Calculations on the reaction Ru(C6H6)(chd)(g) + 24 O3(g) → Ru(s) + 12 CO2(g) + 7 H2(g) + 24 O2(g) (chd: 1,3-cyclohexadiene) with optB88-vdW//rev-vdW-DF2 (remark: this method missed its lab check, putting depositions too far uphill) yield a ZPE-uncorrected reaction energy (electronic energies only) of -81.24 eV, a reaction free energy at 200 °C with each gas at 1 bar of -93.82 eV, a reaction free energy at 300 °C with each gas at 1 bar of -96.28 eV and a reaction free energy at 400 °C with each gas at 1 bar of -98.71 eV.
Calculations on the reaction Co(Me-amd)2(g) → Co(s) + 2 CH3NC(CH3)NCH2(g) + H2(g) (Me-amd: N,N'-dimethylacetamidinate) with RPBE//rev-vdW-DF2 (remark: this method missed its lab check, putting depositions too far uphill) yield a ZPE-uncorrected reaction energy (electronic energies only) of 1.32 eV, a reaction free energy at 200 °C with each gas at 1 bar of -0.25 eV, a reaction free energy at 300 °C with each gas at 1 bar of -0.51 eV and a reaction free energy at 400 °C with each gas at 1 bar of -0.77 eV.
Calculations on the reaction Rh(Me-amd)(CO)2(g) + 5/2 O3(g) → Rh(s) + CH3NC(CH3)NCH2(g) + 2 CO2(g) + 5/2 O2(g) + 1/2 H2O(g) (Me-amd: N,N'-dimethylacetamidinate) with r2SCAN+rVV10//rev-vdW-DF2 (remark: this method missed its lab check, putting depositions too far uphill) yield a ZPE-uncorrected reaction energy (electronic energies only) of -9.53 eV, a reaction free energy at 200 °C with each gas at 1 bar of -11.09 eV, a reaction free energy at 300 °C with each gas at 1 bar of -11.41 eV and a reaction free energy at 400 °C with each gas at 1 bar of -11.73 eV.
Calculations on the reaction 9/4 RhSi(s) + SiH3Cl(g) → 3/4 Rh3Si4(s) + 1/4 SiCl4(g) + 3/2 H2(g) with rev-vdW-DF2 (remark: not checked against measurements) yield a ZPE-uncorrected reaction energy (electronic energies only) of -0.23 eV, a reaction free energy at 200 °C with each gas at 1 bar of -0.56 eV, a reaction free energy at 300 °C with each gas at 1 bar of -0.61 eV and a reaction free energy at 400 °C with each gas at 1 bar of -0.68 eV.
Calculations on the reaction MoOCl4(g) + 2 SiH4(g) → Mo(s) + 2 SiCl2(g) + 4 H2(g) + 1/2 O2(g) with RPBE//rev-vdW-DF2 (remark: this method missed its lab check, putting depositions too far uphill) yield a ZPE-uncorrected reaction energy (electronic energies only) of 2.88 eV, a reaction free energy at 200 °C with each gas at 1 bar of 0.44 eV, a reaction free energy at 300 °C with each gas at 1 bar of -0.02 eV and a reaction free energy at 400 °C with each gas at 1 bar of -0.49 eV.
Calculations on the reaction Ni(PF3)4(g) + Al(CH3)3(g) + 3/2 H2(g) → NiAl(s) + 4 PF3(g) + 3 CH4(g) with r2SCAN+rVV10//rev-vdW-DF2 (remark: this method missed its lab check, putting depositions too far uphill) yield a ZPE-uncorrected reaction energy (electronic energies only) of -0.87 eV, a reaction free energy at 200 °C with each gas at 1 bar of -3.12 eV, a reaction free energy at 300 °C with each gas at 1 bar of -3.59 eV and a reaction free energy at 400 °C with each gas at 1 bar of -4.03 eV.
Calculations on the reaction 3 Ir(Me-amd)(CO)2(g) + 5 SiH4(g) → Ir3Si5(s) + 3 CH3CHNCH3(g) + 3 HCN(g) + 6 CO(g) + 23/2 H2(g) (Me-amd: N,N'-dimethylacetamidinate) with r2SCAN+rVV10//rev-vdW-DF2 (remark: this method missed its lab check, putting depositions too far uphill) yield a ZPE-uncorrected reaction energy (electronic energies only) of 3.73 eV, a reaction free energy at 200 °C with each gas at 1 bar of -6.93 eV, a reaction free energy at 300 °C with each gas at 1 bar of -8.86 eV and a reaction free energy at 400 °C with each gas at 1 bar of -10.80 eV.
With rev-vdW-DF2, we obtain for the reaction 20 CuAl2(s) + [Al(N(CH3)2)3]2(g) → 4 Al4C3(s) + 20 CuAl(s) + 6 AlN(s) + 18 H2(g) (remark: this method missed its lab check, putting depositions too far uphill) a ZPE-uncorrected reaction energy (electronic energies only) of -13.67 eV, a reaction free energy at 200 °C with each gas at 1 bar of -25.61 eV, a reaction free energy at 300 °C with each gas at 1 bar of -27.24 eV and a reaction free energy at 400 °C with each gas at 1 bar of -28.90 eV.
With rev-vdW-DF2, we obtain for the reaction 8/3 Ti(CH3)Cl3(g) + 10/3 Al(CH3)3(g) → TiAl2(s) + 5/3 TiCl4(g) + 4/3 Al(CH3)2Cl(g) + 10 CH3(g) (remark: this method missed its lab check, putting depositions too far uphill) a ZPE-uncorrected reaction energy (electronic energies only) of 16.59 eV, a reaction free energy at 200 °C with each gas at 1 bar of 11.52 eV, a reaction free energy at 300 °C with each gas at 1 bar of 10.63 eV and a reaction free energy at 400 °C with each gas at 1 bar of 9.75 eV.
With optB88-vdW//rev-vdW-DF2, we obtain for the reaction Ni(PF3)4(g) + SiH4(g) → NiSi(s) + 4 PF3(g) + 2 H2(g) (remark: this method missed its lab check, putting depositions too far uphill) a ZPE-uncorrected reaction energy (electronic energies only) of 0.86 eV, a reaction free energy at 200 °C with each gas at 1 bar of -2.16 eV, a reaction free energy at 300 °C with each gas at 1 bar of -2.72 eV and a reaction free energy at 400 °C with each gas at 1 bar of -3.28 eV.
With optB88-vdW//rev-vdW-DF2, we obtain for the reaction 12 CoSi2(s) + Co(Me-amd)2(g) → Si3N4(s) + 13 CoSi(s) + 8 SiC(s) + 9 H2(g) (Me-amd: N,N'-dimethylacetamidinate) (remark: this method missed its lab check, putting depositions too far uphill) a ZPE-uncorrected reaction energy (electronic energies only) of -11.50 eV, a reaction free energy at 200 °C with each gas at 1 bar of -16.44 eV, a reaction free energy at 300 °C with each gas at 1 bar of -17.07 eV and a reaction free energy at 400 °C with each gas at 1 bar of -17.71 eV.
With rev-vdW-DF2, we obtain for the reaction Ti(CH3)2Cp2(g) + 4 SiH3Cl(g) → TiSi2(s) + 2 SiCl2(g) + 6 C2H4(g) + 2 H2(g) (remark: this method missed its lab check, putting depositions too far uphill) a ZPE-uncorrected reaction energy (electronic energies only) of 3.22 eV, a reaction free energy at 200 °C with each gas at 1 bar of -0.24 eV, a reaction free energy at 300 °C with each gas at 1 bar of -0.99 eV and a reaction free energy at 400 °C with each gas at 1 bar of -1.74 eV.
Calculations on Mo(CO)6(g) + 2/3 Si3H8(g) → MoSi2(s) + 6 CO(g) + 8/3 H2(g) with r2SCAN+rVV10//rev-vdW-DF2 (remark: this method missed its lab check, putting depositions too far uphill) yield a ZPE-uncorrected reaction energy (electronic energies only) of 3.29 eV, a reaction free energy at 200 °C with each gas at 1 bar of -1.38 eV, a reaction free energy at 300 °C with each gas at 1 bar of -2.27 eV and a reaction free energy at 400 °C with each gas at 1 bar of -3.14 eV.
With r2SCAN+rVV10//rev-vdW-DF2, we obtain for the reaction Co(tmeda)Cl2(g) + 4 SiH3Cl(g) → CoSi2(s) + tmeda(g) + 2 SiHCl3(g) + 5 H2(g) (tmeda: tetramethylethylenediamine) (remark: this method missed its lab check, putting depositions too far uphill) a ZPE-uncorrected reaction energy (electronic energies only) of -2.06 eV, a reaction free energy at 200 °C with each gas at 1 bar of -3.60 eV, a reaction free energy at 300 °C with each gas at 1 bar of -3.87 eV and a reaction free energy at 400 °C with each gas at 1 bar of -4.15 eV.
With r2SCAN+rVV10//rev-vdW-DF2, we obtain for the reaction IrCp(CO)2(g) + 29/2 H2O2(g) → Ir(s) + 7 CO2(g) + 17 H2O(g) (remark: this method missed its lab check, putting depositions too far uphill) a ZPE-uncorrected reaction energy (electronic energies only) of -47.99 eV, a reaction free energy at 200 °C with each gas at 1 bar of -53.47 eV, a reaction free energy at 300 °C with each gas at 1 bar of -54.56 eV and a reaction free energy at 400 °C with each gas at 1 bar of -55.62 eV.
With RPBE//rev-vdW-DF2, we obtain for the reaction 2 Co(iPr-dad)2(g) + SiCl4(g) → Co2Si(s) + 4 CH3CN(g) + 2 C2H4(g) + 10 C2H2(g) + 4 H2(g) + 4 HCl(g) + 4 NH3(g) (iPr-dad: 1,4-diisopropyl-1,4-diazabutadiene) (remark: this method missed its lab check, putting depositions too far uphill) a ZPE-uncorrected reaction energy (electronic energies only) of 26.48 eV, a reaction free energy at 200 °C with each gas at 1 bar of 4.83 eV, a reaction free energy at 300 °C with each gas at 1 bar of 0.92 eV and a reaction free energy at 400 °C with each gas at 1 bar of -2.99 eV.